Simulation summary

When a rhombohedral Ba2IrNiZn6(11-20) slab in R-3m, No. 166 (13.2 Å thick film) is calculated with HISS, the D(E) averaged from about 0.2 eV below to about 0.2 eV above EF is 0.320 states/eV per atom.
We ran DFT (LDA) on a tetragonal MnRu5Al4(110) slab in P4/mmm, No. 123 (8.4 Å thick film) and found that its D(E) averaged from about 0.2 eV below to about 0.2 eV above EF is 0.927 states/eV per atom, its electron spin polarization in an energy window around EF is 12.19 % and its maximum site-projected spin moment is 2.830 μB.
We ran DFT (LDA) on a cubic gadolinium monophosphide(001) slab in Fm-3m, No. 225 (11.3 Å thick film) and found that its D(E) averaged from about 0.2 eV below to about 0.2 eV above EF is 0.107 states/eV per atom and its maximum site-projected spin moment is 7.107 μB.
We ran PBEsol+SOC on a rhombohedral CoCu(11-20) slab in R-3m, No. 166 (5.0 Å thick film) and found that its D(E) averaged from about 0.2 eV below to about 0.2 eV above EF is 0.819 states/eV per atom, its maximum site-projected spin moment is 1.812 μB and its largest absolute orbital contribution to an atom's magnetic moment is 0.090 μB.
We ran HLE17 on a cubic Mg2NiAg(110) slab in Fm-3m, No. 225 (11.1 Å thick film) and found that its D(E) averaged from about 0.2 eV below to about 0.2 eV above EF is 0.414 states/eV per atom.
When a thin (010)-oriented layer of Nb3MoRu2 (approximately 13 Å thick, {110} in cubic notation, with rhodium replacing the outermost ruthenium) is calculated with DFT-HSE06, the D(E) averaged from about 0.2 eV below to about 0.2 eV above EF is 0.431 states/eV per atom.
When the (100) surface of Zr2Ni2Sn in P42/mnm (7.0 Å film) is calculated with vdW-DF, the D(E) averaged from about 0.2 eV below to about 0.2 eV above EF is 0.914 states/eV per atom.
We ran DFT-HSE06 on a two-dimensional (2D) nanosheet of trigonal SnGeSe3 in P-31m, No. 162 (1 monolayer) and found that its D(E) averaged from about 0.2 eV below to about 0.2 eV above EF is 0.493 states/eV per atom.
When the (11-20) surface of Ti6Ta2Mo in P-3 (15.7 Å film) is calculated with DFT-HSE06, the D(E) averaged from about 0.2 eV below to about 0.2 eV above EF is 0.654 states/eV per atom.
When a monoclinic Sr4Sn2Bi5(001) slab in P2/m, No. 10 (9.9 Å thick film) is calculated with r2SCAN+SOC, the D(E) averaged from about 0.2 eV below to about 0.2 eV above EF is 0.610 states/eV per atom.
We ran DFT-r2SCAN on a cubic MnIrCoAl(110) slab in F-43m, No. 216 (10.3 Å thick film) and found that its D(E) averaged from about 0.2 eV below to about 0.2 eV above EF is 0.582 states/eV per atom, its electron spin polarization in an energy window around EF is 6.35 % and its maximum site-projected spin moment is 3.873 μB.
When a rhombohedral titanium monoaluminide(10-11) slab in R-3m, No. 166 (10.0 Å thick film) is calculated with DFT (LDA), the D(E) averaged from about 0.2 eV below to about 0.2 eV above EF is 0.998 states/eV per atom.
When tetragonal Pt4NiAg in P4/mmm, No. 123 is calculated with DFT-PBEsol, the D(E) averaged from about 0.2 eV below to about 0.2 eV above EF is 1.179 states/eV per atom, the electron spin polarization in an energy window around EF is -10.05 %, the modulus of rigidity (Hill average) is 77.51 GPa, the E_VRH is 209.7 GPa, the C11 is 397.2 GPa and the C12 is 143.9 GPa.
We ran EV93 on the (101) surface of Rh5Zn in P4/mmm (5.2 Å film) and found that its D(E) averaged from about 0.2 eV below to about 0.2 eV above EF is 1.627 states/eV per atom.
When tetragonal NdIrSi3 in I4mm, No. 107 is calculated with DFT-r2SCAN, the D(E) averaged from about 0.2 eV below to about 0.2 eV above EF is 0.341 states/eV per atom, the electron spin polarization in an energy window around EF is 21.47 % and the maximum site-projected spin moment is 2.787 μB.
When a hexagonal PdAg3(10-10) slab in P63/mmc, No. 194 (9.8 Å thick film) is calculated with DFT-r2SCAN (remark: doubtful), the D(E) averaged from about 0.2 eV below to about 0.2 eV above EF is 0.325 states/eV per atom.
We ran vdW-DF-C09 on a thin (10-10)-oriented layer of Ag5Al (~9 Å thick ({11-20} of the parent hexagonal lattice), outermost Ag replaced by Cu) (remark: doubtful) and found that its D(E) averaged from about 0.2 eV below to about 0.2 eV above EF is 0.366 states/eV per atom.
We ran DFT-r2SCAN on the (100) surface of Mg6AuGa in I4/mmm (7.4 Å film) and found that its D(E) averaged from about 0.2 eV below to about 0.2 eV above EF is 0.328 states/eV per atom.
We ran r2SCAN+rVV10 on an orthorhombic AgAl3(010) slab in Pmmn, No. 59 (8.0 Å thick film) (remark: doubtful) and found that its D(E) averaged from about 0.2 eV below to about 0.2 eV above EF is 0.319 states/eV per atom.
When a thin (010)-oriented layer of Sc6Zn5Sn (film thickness ~7 Å, {110}-oriented with respect to the parent cubic axes) is calculated with DFT-r2SCAN, the D(E) averaged from about 0.2 eV below to about 0.2 eV above EF is 0.907 states/eV per atom.
We ran BEEF-vdW on orthorhombic Zr2Pd2Au in Cmcm, No. 63 and found that its D(E) averaged from about 0.2 eV below to about 0.2 eV above EF is 0.716 states/eV per atom.
When a triclinic V2Mo13(001) slab in P-1, No. 2 (12.7 Å thick film) is calculated with DFT-HSE06, the D(E) averaged from about 0.2 eV below to about 0.2 eV above EF is 0.535 states/eV per atom.
We ran DFT (LDA) on an orthorhombic WMo2Ge6(010) slab in Immm, No. 71 (16.4 Å thick film) and found that its D(E) averaged from about 0.2 eV below to about 0.2 eV above EF is 0.577 states/eV per atom.
We ran HSE06+D3(BJ) on a two-dimensional (2D) nanosheet of 1T-palladium diselenide in P-3m1, No. 164 (3L) and found that its D(E) averaged from about 0.2 eV below to about 0.2 eV above EF is 0.260 states/eV per atom.
When a monoclinic BaPt2GeBi(100) slab in P21/m, No. 11 (9.5 Å thick film) is calculated with DFT-HSE06, the D(E) averaged from about 0.2 eV below to about 0.2 eV above EF is 0.395 states/eV per atom.
When a tetragonal V5GaGe2(101) slab in I4/mcm, No. 140 (8.5 Å thick film) is calculated with DFT-HSE06, the D(E) averaged from about 0.2 eV below to about 0.2 eV above EF is 0.416 states/eV per atom.
We ran r2SCAN+D3(BJ)-ATM on a monoclinic Sr3Au2Sn2(001) slab in C2/m, No. 12 (7.6 Å thick film) and found that its D(E) averaged from about 0.2 eV below to about 0.2 eV above EF is 0.882 states/eV per atom.
When a rhombohedral Ag3Al(11-20) slab in R-3m, No. 166 (7.2 Å thick film) is calculated with DFT (LDA), the D(E) averaged from about 0.2 eV below to about 0.2 eV above EF is 0.268 states/eV per atom.
We ran DFT-r2SCAN on a thin (10-11)-oriented layer of Cr2Rh2C (about 9 Å thick, orientation given in the ordered crystal's axes, with molybdenum in place of the outermost chromium) and found that its D(E) averaged from about 0.2 eV below to about 0.2 eV above EF is 0.955 states/eV per atom.
We ran DFT (LDA) on the (110) surface of PuTe in Fm-3m (10.9 Å film) and found that its D(E) averaged from about 0.2 eV below to about 0.2 eV above EF is 4.592 states/eV per atom, its electron spin polarization in an energy window around EF is 94.29 % and its maximum site-projected spin moment is 5.319 μB.
We ran DFT-r2SCAN on hexagonal Cr2MoVN4 in P-6m2, No. 187 and found that its D(E) averaged from about 0.2 eV below to about 0.2 eV above EF is 0.443 states/eV per atom.
We ran DFT (LDA) on the (001) surface of MoSi2 in Pnma (12.5 Å film) and found that its D(E) averaged from about 0.2 eV below to about 0.2 eV above EF is 0.217 states/eV per atom.